Simulation summary

With GGA-PBEsol, we obtain for the (100) surface of MoNbN in P4/nmm (slab thickness = 10.8 Å) a surface energy σ of 3.30 J m⁻².